* Cu2ZnGeTeS3 (Cm): HSE06 lattice thermal conductivity in its best direction at 300 K by the Boltzmann equation in HSE06 6.61 W/(m K)
* defect chalcopyrite zinc gallium sulfide (I-4, no. 82): Boltzmann equation in r²SCAN+rVV10 share of the lattice thermal conductivity that is tunnelling between modes at 300 K by the Boltzmann equation in r2SCAN 0.00 %, ratio of the best direction's lattice thermal conductivity to the worst's at 300 K by the Boltzmann equation in r2SCAN 1.32, lattice thermal conductivity in its worst direction at 300 K by the Boltzmann equation in r2SCAN 13.30 W/(m K), mean width of the phonons, as a share of their frequency, at 300 K by the Boltzmann equation in r2SCAN 0.80 %, mean lattice thermal conductivity at 300 K by the Boltzmann equation in r2SCAN 14.73 W/(m K)
* NiAs-type titanium monoantimonide (P6_3/mmc, no. 194): r²SCAN width of the hyperbolic range of photon energy 0.00 eV, chroma C* 2, lightness L* 74, redness a* -2, yellowness b* 1, least plasma energy over polarisations 1.68 eV
* Li2GeTe3 (Cmc2_1, no. 36), (010) slab: r²SCAN+rVV10 surface energy 0.31 J/m2
* Cd4ZnSe5 (I-4, no. 82), temperature: 900, bands: hse06, carriers: electrons, doping: 19: phonons at Γ and the response to a field (r²SCAN) static permittivity, as AMSET was given it 10.1, polar phonon's effective energy 26 meV
* ZrIr (Cmcm, no. 63), (131) slab: r²SCAN work function 4.08 eV
* NaGaTeO5 (C2/c): r²SCANh volume 12.3 Å³/atom
* Sc2Rh3In (P-3m1, no. 164), (11-21) slab: r²SCAN surface energy 1.81 J/m2
* Mg2ZrO4 (C2/m, no. 12): r²SCAN shear modulus 63 GPa, Young's modulus 165 GPa
* MgCdTe2 (P-4m2, no. 115): a model fitted to full electron-phonon transport (PBEsol, on bands fitted to HSE06's, with spin-orbit coupling) best power factor with electrons, as a mean over directions, by a model fitted to full matrix elements 5.8 μW/(cm K²)
* Th2Ru2Pb (Cmmm): rev-vdW-DF2 magnetic moment 0.00 μB/atom
* half-Heusler NbRuSb (F-43m): r²SCAN+rVV10 magnetic moment 0.00 μB/atom
* monoclinic double perovskite Sr2ScNbO6, (111) slab: r²SCAN+rVV10 surface energy 1.55 J/m2
* NiTiF6 (R-3, no. 148), (0001) slab: r²SCAN surface energy 0.46 J/m2
* GaAlTe2 (P-6m2, no. 187): r²SCAN density 4.53 g/cm³, energy above competing phases 16 meV/atom, cohesive energy 3.20 eV/atom
* arsenopyrite-type FeAsTe: Boltzmann equation in r²SCAN+rVV10 share of the lattice thermal conductivity that is tunnelling between modes at 300 K by the Boltzmann equation in r2SCAN 0.54 %, ratio of the best direction's lattice thermal conductivity to the worst's at 300 K by the Boltzmann equation in r2SCAN 1.29, lattice thermal conductivity in its worst direction at 300 K by the Boltzmann equation in r2SCAN 16.60 W/(m K), mean width of the phonons, as a share of their frequency, at 300 K by the Boltzmann equation in r2SCAN 0.32 %, mean lattice thermal conductivity at 300 K by the Boltzmann equation in r2SCAN 19.34 W/(m K)
* Sr4Cu3Mn2O4Se4 (Ibam, no. 72): PBEsol+DMFT at 600 K, paramagnetic, with an assumed rate for phonons (remark: sensitive to the assumed scattering) Seebeck coefficient at 600 K by DMFT 32.9 μV/K
* NaSr3RuO6 (R-3c): HSE06 with independent particles, at long wavelengths long-wave birefringence by independent particles on HSE06's bands 0.006, long-wave refractive index by independent particles on HSE06's bands 2.06
* Ti4InAlN2 (P-3m1, no. 164), pair: Al In: PET-MAD, in a cluster expansion on structures that the potential relaxed and DFT didn't share of antisites at 1000 K by a learned potential's cluster expansion 50 %, ordering energy by a learned potential's cluster expansion -6 meV per atom
* Sc5Ag3 (P4/mmm, no. 123), (111) slab: r²SCAN surface energy 1.30 J/m2
* YCo2Ge2 (I4/mmm, no. 139): Meep, on r²SCAN wire-grid extinction ratio at 365 nm 24.4 dB, wire-grid transmittance at 365 nm 66 %
* InGa7As8 (F-43m, no. 216): strained cells' levels (r²SCAN, without spin-orbit coupling) holes' deformation potential 2.1 eV
* Sr3Nb4O12 (Im-3m, no. 229): r²SCAN bulk modulus 172 GPa
* antiperovskite La3InO (Pm-3m, no. 221): r²SCAN+rVV10 volume 26.0 Å³/atom